First-principles data

Calculations on near-interfacial V_O defect with one H atom added, a-ZrO2 on a-Al2O3 (z = 0.6 Å into amorphous ZrO2, with z = 0 at interface 1) with HSE06 hybrid DFT (remark: one site in one model; the passivant doesn't stay bonded at the defect; a nearby site is lower; a lower state of another sort isn't counted; includes a wider rearrangement of the stack; its depth differs with its charge; this method missed its lab check) yield an E(+3/+1) − EV, with EV of amorphous ZrO2 of 2.99 eV. With r2SCAN meta-GGA, we obtain for a-ZrO2/a-SiO2 interface with a nearby oxygen vacancy (interface 2, depth 1.4 Å into a-SiO2, CN(Si) = 2, CN(Zr) = 1) (remark: one site in one model; one charge is only metastable; not converged with the cell's size; the same calculation in HSE06 missed its lab check) an E(0/-1) − EV, with EV of amorphous ZrO2 of 4.32 eV.